DFT results

full-Heusler MnRh2Sb (Fm-3m) | TM | ΔE$_f$ -0.43 eV per atom
Nb$_2$Mo$_2$Se$_5$Te$_3$ (P3m1, no. 156) | HSE06 hybrid DFT (remark: doubtful: it includes the strain energy of another functional's geometry) | ΔE$_f$ -0.67 eV per atom
LaPdGe2Sn (I4mm) | DFT (PBEsol) | ΔE$_f$ -0.69 eV per atom
Pd6In3HfGa2 (Cmmm) | DFT (PBEsol) | ΔE$_f$ -0.62 eV per atom